Heusler ZrPd₂In was studied in MS-B86bl, where its electronic density of states near the Fermi level (within about 0.2 eV) equals 0.655 states/eV per atom and its Fermi velocity averaged over the Fermi surface equals 4.170 10⁵ m/s. YC6 (R-3m) was studied in vdW-DF3-opt1, where its mean atomic volume equals 10.2 A^3/atom. Li₃Tl (Fm-3m) (+1% equibiaxial strain in (111)) was studied in DFT (PBEsol), where its electronic density of states near the Fermi level (within about 0.2 eV) equals 0.387 states/eV per atom, its Fermi velocity averaged over the Fermi surface equals 8.513 10⁵ m/s, its E_strained − E_unstrained equals 0.706 meV per atom and its average of the two in-plane principal stresses (tension taken as positive) equals 0.622 GPa. TiSi2C3 (P3m1) (-1% uniaxial strain along [0001]) was studied in TPSS, where its calculated electronic band gap equals 1.24 eV.